Nb2Mo5 (space group C2/m) / MACE-MPA-0 (machine-learned potential) / G_H 101.0 GPa / isotropic Young's modulus in the Voigt–Reuss–Hill (VRH) scheme 271.3 GPa / ν_H 0.343 / polycrystalline longitudinal sound velocity 6.608 km/s / polycrystalline transverse sound velocity 3.232 km/s / Θ_D (elastic) 426.1 K
Cs2PtIClBr2 (space group #6) / PET-OMat-S (machine-learned potential) / G_H 4.51 GPa / isotropic Young's modulus in the Voigt–Reuss–Hill (VRH) scheme 11.29 GPa / ν_H 0.252 / polycrystalline longitudinal sound velocity 1.818 km/s / polycrystalline transverse sound velocity 1.048 km/s / Θ_D (elastic) 97.24 K
Ta4B3P (space group #166) / PET-MAD-S 1.6 (machine-learned potential) / G_H 143.6 GPa / isotropic Young's modulus in the Voigt–Reuss–Hill (VRH) scheme 353.6 GPa / C11 406.9 GPa / C12 108.7 GPa / C13 148.9 GPa / C33 348.4 GPa
BeSiP2 (space group #38) / GGA-PBEsol / G_H 63.87 GPa / isotropic Young's modulus in the Voigt–Reuss–Hill (VRH) scheme 156.2 GPa / ν_H 0.223 / polycrystalline longitudinal sound velocity 8.477 km/s / polycrystalline transverse sound velocity 5.061 km/s / Θ_D (elastic) 655.2 K